| crystal | space group | theory | result |
|---|---|---|---|
| Li₇N₂Br | Cmmm, No. 65 | r²SCAN | Li–N nearest-neighbor distance 1.92 angstrom; Li–Br nearest-neighbor distance 2.83 angstrom |
| Cs₂Cu₂NpSe₄ | C2/m, No. 12 | r²SCAN+rVV10 | Cu–Se nearest-neighbor distance 2.44 angstrom; Np–Se nearest-neighbor distance 2.81 angstrom; Cs–Se nearest-neighbor distance 3.52 angstrom |
| Zr2Rh | I4/mmm | r²SCAN | imaginary dielectric function ε2 (interband only) at 0.5 eV 78; imaginary dielectric function ε2 (interband only) at 0.75 eV 58; imaginary dielectric function ε2 (interband only) at 1 eV 30; imaginary dielectric function ε2 (interband only) at 1.25 eV 27; imaginary dielectric function ε2 (interband only) at 1.5 eV 30; imaginary dielectric function ε2 (interband only) at 2 eV 29 |
| AgCrGeSe3 | Cmcm | r²SCAN | electron band mass 1.30 mₑ |
| Hf2Ni2Rh4C | I4/mmm | r²SCAN | volume-specific absorption cross-section σ_abs/V of a small sphere in H₂O (400–700 nm) 9.3 μm²/μm³; volume-specific absorption cross-section σ_abs/V of a small sphere in H₂O (700–1350 nm) 2.8 μm²/μm³ |
| (H₃O)PF₆ | P1̄, No. 2 | HSE | calculated smallest valence-to-conduction band separation at the same k-point 9.83 eV; calculated electronic band gap Eg with SOC included 9.80 eV |
| Ba₂RuF₈ | C2/m, No. 12 | r²SCAN | total magnetic moment per atom 0.0 μB/atom |
| CePt2AlSi | P4/nmm | r²SCAN | plasma energy ħω_p 3.54 eV; √⟨v_F²⟩ 3.69 ×10⁵ m/s; product of resistivity and mean free path 15.7 ×10⁻¹⁶ Ω m²; ωp,min 2.56 eV; ħω_p (max) 3.94 eV; ρ × λ (best axis) 12.8 ×10⁻¹⁶ Ω m² |
| BiCr2TaO8 | Cmmm | r²SCAN+U | largest magnetic moment from the spin density integrated over an atomic sphere 2.40 Bohr magnetons |
| Zr₆RuIn | R3̄, No. 148 | r²SCAN | partial DOS of Zr 4d states at EF per eV and Zr atom 1.07; partial DOS of Ru 4d states at EF per eV and Ru atom 0.46; partial DOS of In 5s states at EF per eV and In atom 0.038; partial DOS of In 5p states at EF per eV and In atom 0.35 |
| YPdAg | Cmcm | r²SCAN | atomic volume 20 Å³ per atom |
| ordered K₀.₅Na₁.₅AuBi | Pm, No. 6 | HSE | calculated smallest valence-to-conduction band separation at the same k-point 0.95 eV; calculated electronic band gap Eg with SOC included 0.45 eV; calculated lowest direct bandgap including spin-orbit interaction 0.71 eV |